Calculated properties

trigonal Ta10Ge7 (P-31m, #162) by LDA -> density of states within about 0.4 eV of the Fermi level 0.476 states/eV per atom
Ba2TaS2Se2 (I4/mmm), neutral S-on-Se antisite, 35-atom cell by MVS -> density of states within about 0.4 eV of the Fermi level 0.366 states/eV per atom
tetragonal Pd7Au6Sn3 (P4/mmm, #123) by MGGAC -> density of states within about 0.4 eV of the Fermi level 0.344 states/eV per atom
tetragonal lanthanum platinum borocarbide (I4/mmm, #139), C-site N, 1 in 5 by r2SCAN+SOC -> density of states within about 0.4 eV of the Fermi level 0.329 states/eV per atom
tetragonal Sr2InRh3Sn4 (P-4m2, #115) by HSE06 -> density of states within about 0.4 eV of the Fermi level 0.484 states/eV per atom
tetragonal TaMoN (P4/nmm, #129), Ta-site La, 1 in 8 by PBEsol -> density of states within about 0.4 eV of the Fermi level 0.298 states/eV per atom
orthorhombic Au3Cu5 (Cmmm, #65), neutral Cu vacancy defect (site 1 of 3), 32-atom cell by r2SCAN -> density of states within about 0.4 eV of the Fermi level 0.272 states/eV per atom
orthorhombic La2Rh4GaAs3 (C222, #21), Rh-site Pd (site 2 of 3), 1 in 12 by HISS -> density of states within about 0.4 eV of the Fermi level 0.391 states/eV per atom